First-principles data

Compound & Space group & Case & Functional & Remark & Result \\
\hline
h-boron nitride & P6$_{3}$/mmc & C-on-B substitution paired with the N vacancy (CB–VN) & HSE06 hybrid DFT & C_B–v_N can rearrange into a lower defect & complex binding energy (positive if bound) for E$_{F}$ at the VBM -1.42 eV; complex binding energy (positive if bound) for E$_{F}$ at midgap 0.71 eV; complex binding energy (positive if bound) for E$_{F}$ at the CBM 3.98 eV; complex binding energy (positive if bound) for neutral defects 2.13 eV \\
o-hafnium oxide & Pca2$_{1}$ & F-on-O substitution paired with a Sr-on-Hf substitution (FO–SrHf) & HSE06 hybrid DFT & - & defect magnetic moment μ in the q = -1 state 0 Bohr magnetons; defect magnetic moment μ in the q = -3 state 0 Bohr magnetons \\
tavorite iron fluorosulfate(11-1) slab & C2/c & top layer O, then S, O and 2 O, from the bulk band edges & r²SCAN+U & - & E$_{vac}$ − E$_{VBM}$ 10.23 eV \\
ZrAg2 & I4/mmm & (110) surface, ending in ZrAg2 over ZrAg2 & r2SCAN meta-GGA & - & half the trace of the surface stress tensor (tensile positive) 1.8 N/m \\
ScRu3C & Pm-3m & (100) surface, ending in ScRu over Ru2C & r2SCAN meta-GGA & - & workfunction 4.33 eV \\
Sr$_{2}$LaPt(100) slab & P4/nmm & top layer Sr$_{2}$LaPt, then Sr$_{2}$LaPt & r2SCAN meta-GGA & - & workfunction 2.68 eV \\
NASICON-type AgSn$_{2}$(PO$_{4}$)$_{3}$(10-14) slab & - & top layer O, then O and Sn, from the bulk band edges & r2SCAN meta-GGA & - & E$_{vac}$ − E$_{VBM}$ 7.37 eV \\
Y$_{14}$ScIn & P4/mmm & - & r2SCAN meta-GGA & - & ΔH$_{f}$ -0.02 eV/atom \\
Ag$_{4}$CdSi$_{2}$S$_{7}$ & Cc & Sm-on-Cd substitution (SmCd), growth conditions most conducive to defect formation & r²SCAN with HSE06 band edges & - & defect formation energy at the valence band maximum (q = +1) 0.07 eV; defect formation energy at the valence band maximum (q = -1) 4.27 eV \\
ordered Ag$_{2}$Te$_{0.5}$Se$_{2.5}$ & I4/m & - & r2SCAN meta-GGA & - & calculated band gap 0.00 eV \\
perovskite yttrium scandate & - & interstitial H ($\mathrm{H_{i}}$) & HSE06 hybrid DFT & further charges may be stable & trap level E$_{t}$ − E$_{v}$ (+1/-1) 4.10 eV; trap depth E$_{c}$ − E$_{t}$ (+1/-1) 2.23 eV \\
Sr$_{6}$YRh(BO$_{3}$)$_{6}$ & R-3 & Rh vacancy (VRh), growth conditions most conducive to defect formation & r²SCAN with HSE06 band edges & further charges may be stable & E$_{form}$ (E$_{F}$ at midgap) 1.14 eV \\